[optB88-vdW//r2SCAN+rVV10] clean TiN(100) surface, reaction 4 PC8H18O3* → P2C16H34O5* + PC8H19O3* + PC8H17O3* + H2O* at a full inhibitor layer of octylphosphonic acid (bound by OctPO3H2 → PC8H18O3* + ½ H2; 5.0 per nm²), supercell area of 1.78 nm² (remark: r2SCAN+rVV10 missed its lab check on layers' densities and losses; a higher saddle may lie on the way; other bonds change too; the saddle may be that of another motion): energy barrier = 1.75 eV
[r2SCAN+rVV10] α-cristobalite SiO₂(101) at a coverage of 4.9 Cl nm⁻², reaction MoCl5 → MoCl4(Cl)* + Cl* (in which the surface's Si-Cl bond parts, with what it took from the surface in brackets), supercell area of 1.63 nm² (remark: this method missed its lab check on barriers): surface reaction barrier starting from the adsorbed state = 1.39 eV, ETS relative to the separated reactants = 1.00 eV
[ωB97M-V//r2SCAN+rVV10] monoclinic HfO₂(1̄11) hydroxylated to 2.3 OH/nm² at terminal sites and 2.3 OH/nm² at bridging sites, reaction Ru(dmbd)(CO)3 → Ru(dmbd)(CO)2* + CO (Ru(dmbd)(CO)3 = tricarbonyl(2,3-dimethylbutadiene)ruthenium), supercell area of 1.31 nm² (remark: r2SCAN+rVV10 missed its lab check on barriers): surface reaction barrier starting from the adsorbed state = 1.45 eV, ETS relative to the separated reactants = 0.34 eV
[ωB97M-V//r2SCAN+rVV10] a-Si₃N₄ with 4.3 NH₂/nm² and 4.3 NH/nm², reaction C8H18O3P* + H2O → OctPO3H2 + OH* at a full inhibitor layer of octylphosphonic acid (bound by OctPO3H2 + NH2* → PC8H18O3* + NH3; 4.3 per nm²), supercell area of 1.16 nm² (remark: r2SCAN+rVV10 missed its lab check on layers' densities and losses; its edge-sharing tetrahedra may be unusually reactive; one patch of a glass that a learned potential made; the slab has a lower form): surface reaction barrier starting from the adsorbed state = 1.36 eV, ETS relative to the separated reactants = 1.13 eV, reaction energy from the separated reactants to the adsorbed products = 0.07 eV, reaction energy between isolated reactants and isolated products = 2.17 eV, E_des of the gaseous product = 2.10 eV
[RPBE//r2SCAN+rVV10] bare Cu(111), reaction C5H9O2* → C4H9* + CO2 at a full inhibitor layer of pivalic acid (bound by tBuCOOH → C5H9O2* + ½ H2; 3.4 per nm²), 1.48 nm² cell (remark: r2SCAN+rVV10 missed its lab check on layers' densities and losses): energy barrier = 3.31 eV, reaction energy ΔE, products fully separated = 0.39 eV